Computed values

* NH₂NH on F-precovered Mo(110) (7.1 F/nm²), lateral cell area: 1.12 nm²: RPBE//rev-vdW-DF2 (remark: the same calculation in rev-vdW-DF2 missed its lab check on clean surfaces; the layer rearranges into a higher form than its reference, and a lower one may exist) formation energy w.r.t. NH₃(g) + H₂(g) 1.00 eV, change in adsorption energy relative to the clean surface (positive = weaker binding) 0.44 eV